{"formula": "BaSnO2(001)", "sg": "P21/c", "case": "terminated by O over Ba2Sn2O2, from the bulk band edges", "xc": "hybrid DFT (HSE06)", "EA [eV]": 1.35}
{"formula": "CaCN2(10-14)", "sg": "R-3m", "case": "terminated by N over CaC, from the bulk band edges", "xc": "DFT (r2SCAN)", "EA [eV]": 1.73}
{"formula": "BaRe2O8·H2O(010)", "sg": "P-1", "case": "terminated by half a layer of O2H4 over O, from the bulk band edges", "xc": "DFT (r2SCAN)", "EA [eV]": 3.69}
{"formula": "defect spinel Zn2Ti3O8(210)", "case": "terminated by O (out of TiO) over O, Zn, TiO3, Ti (out of TiO) and 3 O, from the bulk band edges", "xc": "DFT (r2SCAN)", "EA [eV]": 4.75}
{"formula": "cubic K2TeCl6(211)", "case": "terminated by half a layer of Cl over KTeCl (out of K2TeCl2) and 4 Cl, from the bulk band edges", "xc": "hybrid DFT (HSE06)", "EA [eV]": 3.48}
{"formula": "YAg3P2S8", "sg": "C2/c", "case": "(001) surface, ending in P over 2 S and S, from the bulk band edges", "xc": "hybrid DFT (HSE06)", "EA [eV]": 3.00}
{"formula": "Cu4TiSe4(112)", "sg": "I-42m", "case": "terminated by 4 Cu over 4 Se, from the bulk band edges", "xc": "DFT (r2SCAN)", "EA [eV]": 3.85}
{"formula": "InWO4(001)", "sg": "P21/c", "case": "terminated by O over O and InW, from the bulk band edges", "xc": "hybrid DFT (HSE06)", "EA [eV]": 4.26}
{"formula": "BaLaAgTe2S(011)", "sg": "Cmcm", "case": "terminated by Ag over Te, from the bulk band edges", "xc": "hybrid DFT (HSE06)", "EA [eV]": 3.94}
{"formula": "CH3NH3AsO2·H2O(001)", "sg": "P21", "case": "terminated by H over 2 H (out of 3 H) and C, from the bulk band edges", "xc": "r2SCAN+rVV10", "EA [eV]": 0.32}
{"formula": "BaTb2S4(100)", "sg": "Pnma", "case": "terminated by Ba over S, from the bulk band edges", "xc": "hybrid DFT (HSE06)", "remark": "4f levels left out", "EA [eV]": 2.28}
{"formula": "Pb3SnTe4(100)", "sg": "Pm-3m", "case": "terminated by PbSnTe2 over Pb2Te2, from the bulk band edges", "xc": "hybrid DFT (HSE06)", "EA [eV]": 3.73}